Computed values

## intermetallic MgAu2In in Fm-3m, #225
r2SCAN meta-GGA results
volume per atom: 18.6 Å³/atom

## LiHg2InSe2S2 in P-4, -1% biaxial strain in the (001) plane
DFT (PBEsol) results
volume per atom: 25.3 Å³/atom

## W6TeS3 in Amm2, #38
r2SCAN+rVV10 results
volume per atom: 17.7 Å³/atom

## Sc8AsP3S4 in R-3m, #166
HISS results
volume per atom: 18.3 Å³/atom

## chromium platinum arsenide (CrPt6As) in P4/mmm, #123
DFT (PBEsol) results
D(E) averaged from about 0.2 eV below to about 0.2 eV above EF: 1.132 states/eV per atom
degree of spin polarisation around EF: 39.52 %
maximum local spin moment: 2.887 Bohr magnetons
orbital contribution to the magnetic moment of the most magnetic element: 0.160 Bohr magnetons

## TaMo3Se6Te2 in Cm, #8, +2% [100] uniaxial strain
r2SCAN+D3(BJ) results
largest Mo–ligand distance in the first coordination shell: 2.730 Å
mean strain normal to the load axis: -0.201 %

## ruthenium tantalum carbide (Ru2Ta2C3) in C2/m, #12, at the lattice parameters of Cr2Ta2C3
HSE03 results
calculated band gap: 0.00 eV

## platinum nickel palladium silicide (Pt5NiPdSi2) in I-4m2, #119
HSE06 hybrid DFT results
calculated band gap: 0.00 eV

## HfPd3Si5 in Imm2
LAK results
D(E) averaged from about 0.2 eV below to about 0.2 eV above EF: 0.283 states/eV per atom

## TaNbSi3C5 in P3m1, #156, -2% [1-100] uniaxial strain
DFT (PBEsol) results
volume per atom: 11.7 Å³/atom

## PbCuO2 in Cmmm
r2SCAN meta-GGA results
volume per atom: 13.9 Å³/atom

## intermetallic AuPd5Sn6 in P-3m1, #164
DFT-LDA results
volume per atom: 19.7 Å³/atom

## barium strontium silver antimonide (BaSrAgSb) in F-43m, #216, at the lattice parameters of BaSrAgBi
r2SCAN meta-GGA results
optical absorption threshold at 10 per micron: 0.806 eV
589 nm reflectivity: 29.99 %
n(589 nm): 2.917
extinction coefficient k at 589 nm: 1.151
n(193 nm): 0.913
extinction coefficient k at 193 nm: 1.469

## scandium monophosphide in P63/mmc, #194, initially wurtzite
HSE06 hybrid DFT results
calculated band gap: 0.00 eV
measured: ScP (Fm-3m): band gap = 1.1 eV (p to d gap)

## InScGe2O7 in C2, on the lattice of YScGe2O7
DFT (PBEsol) results
B0: 127 GPa

## Hf6CN2 in P-31m, #162
DFT (PBEsol) results
calculated band gap: 0.00 eV